{"compound": "gas-phase reaction Ge(iPr-amd)2 → Ge(iPr-amd) + iPr-amd", "system": "iPr-amd: N,N'-diisopropylacetamidinato", "method": "a collision-limit estimate on r²SCAN-D4//PBE0-D3(BJ)", "remark": "not checked against measurements", "log10 of an upper bound on the high-pressure rate constant in s⁻¹ at 200 °C": -7.2, "log10 of an upper bound on the high-pressure rate constant in s⁻¹ at 300 °C": -2.0, "log10 of an upper bound on the high-pressure rate constant in s⁻¹ at 400 °C": 1.6}